Simulation summary

Crystal & Space group & Case & Method & Remark & Result & experiment \\
\hline
MgN$_2$Zr & I4$_1$/amd, no. 141 & ε$_{biax}$ = -3% in the (001) plane & r²SCAN & - & E$_{strain}$ 31.74 meV per atom; average in-plane normal stress (+ tensile, − compressive) -15.36 GPa & - \\
Au$_4$PdY & F$\bar{4}$3m, no. 216 & - & r²SCAN & - & mean atomic volume 19.1 Å^3/atom & - \\
Ag$_2$PSr & I$\bar{4}$m2, no. 119 & - & r²SCAN & - & ρ$_{0λ}$ within the basal plane 23.28 10⁻¹⁶ Ω m²; ρλ along the c-axis 16.04 10⁻¹⁶ Ω m² & - \\
ScIrSn & F-43m & - & rev-vdW-DF2 & - & mean atomic volume 21.3 Å^3/atom & - \\
K$_2$Sb$_2$Th & P$\bar{3}$m1, no. 164 & - & PET-OMat-S (machine-learned potential) & - & incompressibility 17 GPa & - \\
Al$_2$As$_3$In$_2$Sb & R3m, no. 160 & uniaxial strain ∥ [1$\bar{1}$00]: +3% & r²SCAN & - & unit-cell edge length a 4.325 angstrom; unit cell dimension c 41.61 angstrom; density 4.751 g/cm³; avg. NN distance r$_{NN}$ 2.550 angstrom; d$_{min}$(As–first shell) 2.450 angstrom; maximum distance from As to its first-shell neighbors 2.645 angstrom & - \\
AuSn & P2$_1$/m, no. 11 & - & r2SCAN-L & doubtful: it includes the strain energy of another functional's geometry & formation energy per atom -0.08 eV/atom & AuSn (hexagonal, P63/mmc): formation enthalpy = -30.5 kJ/mol (298 K) \\
TiRuCoGa & F-43m & at 4 GPa & HSE & without LO-TO splitting & highest phonon wavenumber at q = 0 (without LO–TO splitting) 283 cm⁻¹ & - \\
Y3AuZn2 & P4/mmm & - & GGA-PBEsol & - & mean atomic volume 21.9 Å^3/atom & - \\
At$_2$CsFr & P4/mmm, no. 123 & - & PET-MAD-S 1.6 (machine-learned potential) & - & formation energy per atom -1.67 eV/atom & - \\
AuTa$_4$ & I4/m, no. 87 & - & PET-OMAD-S (machine-learned potential) & - & mean atomic volume 17.5 Å^3/atom & - \\
PtCu2 & I4/mmm & - & r2SCAN+rVV10 & - & mean atomic volume 12.7 Å^3/atom & - \\